{"formula": "tetragonal (P42/nmc) HfO2 with Te on 6.25% of the cation sites", "case": "stress-free, one quasi-random Hf30Te2O64 cell", "xc": "r2SCAN+rVV10", "remark": "the tetragonal cell is distorted, and is tetragonal only on average", "effective CN of Te": 4.1, "average bond length of Te [Å]": 2.032, "effective CN of Hf": 6.5, "average bond length of Hf [Å]": 2.130, "effective CN of O": 3.2, "average bond length of O [Å]": 2.128}